Simulation summary

r2SCAN meta-GGA gives Pr3AsS5Cl2 (Cc) a c_V(298 K) of 0.350 kJ/(kg K).